DFT-r2SCAN predicts that Nb at the Σ3 symmetric tilt boundary with (112) boundary plane and [1-10] tilt axis in fcc Cu (solute swapped for a Cu atom 2.5 Å from the plane of the boundary, one per 0.63 nm² of boundary area) (remark: this method missed its lab check) has an E_seg relative to a substitutional site in bulk Cu (negative if bound) of -0.05 eV.